Calculated properties

Within r2SCAN+rVV10, a single Rh atom adsorbed at an A-type, square-microfaceted step of Al(111) (remark: the adatom is metastable, as it's lower once it enters or rearranges the surface) is found to have a d(Al)_min at the bottom of the step of 2.34 Å and an unsigned Hirshfeld atomic spin moment at the foot of the step of 0.00 μB.